According to r²SCAN, Zn3Ru8Te19 [#31] has a bulk elastic modulus of 95 GPa.
At the r²SCAN level, V3P5 [#8] shows a bulk elastic modulus of 161 GPa.
According to r²SCAN, TiAuAl [#194] has a bulk elastic modulus of 137 GPa.
According to r2SCAN+rVV10, As2Se3 [#62] has a bulk elastic modulus of 25 GPa. When As2Se3 (amorphous) is measured, the bulk modulus is 14.37 GPa (298 K, adiabatic).